rev-vdW-DF2 run on Cd2HgS2Se (space group Imm2), (010) surface, 4.2 Å film finished: electron affinity χ = 4.1 eV
EAM (force field) run on Co₅Mo (space group P6̄2m), (101̄0)-oriented surface, 3.8 Å film finished: specific surface energy = 2.1 J/m^2
PBEsol run on Ti₂La₃N₆, (101)-oriented film, about 8 Å thick (on the ordered crystal's own axes), with Zr for the outermost Ti finished: mean nearest-neighbor separation = 2.125 Å, separation of the outermost nuclei along the surface normal = 7.598 Å, nearest-neighbour separation between a substitutional atom and the host film = 2.055 Å
r2SCAN run on YLaSbO₂ (space group I4mm), neutral B at an interstitial site, 25-atom cell, from the pure elements finished: E_form = 1.5 eV
vdW-DF-C09 run on Sc2ZrS3 (space group P63/mmc), neutral Zr vacancy, 36-atom cell finished: DOS near EF (about ±0.4 eV) = 0.497 states/eV per atom
HISS run on Re₂SSe₃ (space group P1̄), 2D sheet, 1 layer finished: calculated direct band gap = 2.133 eV
PBEsol run on Co3IrAlGa3 (space group Pmmm) finished: bulk modulus = 211 GPa
PBEsol run on RhSbO₄ (space group I4₁md), (100)-oriented surface, 9.8 Å film finished: DOS near EF (about ±0.2 eV) = 0.490 states/eV per atom
DD-PBE0 run on SnGe₂N₄ (space group I4̄2d), neutral N vacancy defect, 28-atom cell finished: calculated widest gap in the density of states around EF = 0.849 eV, calculated energy gap between occupied and unoccupied states = 0.829 eV, net spin magnetic moment per cell = 1 Bohr magnetons, highest spin magnetic moment among all atomic sites = 0.093 Bohr magnetons
PBEsol run on beta-cobalt pyroarsenate (space group C2/m), (110)-oriented surface, 14.9 Å film finished: highest spin magnetic moment among all atomic sites = 2.553 Bohr magnetons
r2SCAN+D3(BJ)-ATM run on In₂TeMoO₈ (space group Cmmm), (010)-oriented surface, 6.9 Å film finished: electron affinity χ = 4.6 eV
HSE06 run on ZnCd₂S₂Te (space group Cm), (010)-oriented surface, 4.1 Å film finished: mean nearest-neighbor separation = 2.393 Å, separation of the film's two opposite outermost atomic planes = 3.184 Å, min. internuclear distance = 2.253 Å
r2SCAN+D4 run on Bi₂Sr₂O₂Te₃ (space group C2/m), (010)-oriented surface, 8.5 Å film finished: electron affinity χ = 3.2 eV
LDA run on NbTi₃N (space group R3̄m), vanadium substitutional on Nb, 1 in 7 finished: DOS near EF (about ±0.4 eV) = 0.731 states/eV per atom
PBEsol run on SnGa₂CdO₆ (space group C2/c), (001)-oriented surface, 8.3 Å film finished: electron affinity χ = 5.5 eV
HSE06 run on ZnBeGe₂As₄ (space group I4̄2m) (remark: doubtful: it includes the strain energy of another functional's geometry) finished: heat of formation = -0.2 eV per atom